First-principles data

third transition state in the aqueous cleavage of the Mo-O bond of MoO2(OH)-OMoO2OH (a cluster model of MoO3) by oxalic acid, 3 further explicit waters, etchant at 1 mol/L, a path on which the metal first binds the new group; at this point: Mo-O breaks by B3LYP-D4/C-PCM -> Mo-O bond distance (bond to the leaving group) 3.169 Å, imaginary frequency (absolute value) 46 1/cm
the gas-phase ligand exchange MoO2(acac)2 + BH3 → MoH(O)2(acac) + BH2OC(CH3)(CHC(CH3)(O)), acac: acetylacetonate by ωB97X-D3(BJ) -> d(Mo-O) for the reacting bond of reactant 1 2.00 Å, MBO(Mo–O) for the reacting bond in the first reactant 0.95, Hirshfeld charge of Mo in the first reactant 0.93 e, d(B–H) of the reacting bond in the second reactant 1.20 Å, Mayer bond order (MBO) of the reactive B–H bond in the second reactant 0.98, q(B) (Hirshfeld, second reactant) 0.18 e